DFT results

- ZnMgSe2 (P-4m2), interstitial Na atom, chemically ordered alloy: r2SCAN+rVV10 QTAIM charge of the Na atom with the defect in the +1 charge state 0.81 e
- Zn2SnO4 (P4122), Na on Sn's site: r2SCAN (remark: this charge state isn't settled) QTAIM charge of the Na atom with the defect in the +2 charge state 0.87 e, QTAIM charge of the Na atom with the defect in the 0 charge state 0.86 e, QTAIM charge of the Na atom with the defect in the -1 charge state 0.85 e, QTAIM charge of the Na atom with the defect in the -2 charge state 0.85 e, QTAIM charge of the Na atom with the defect in the -3 charge state 0.85 e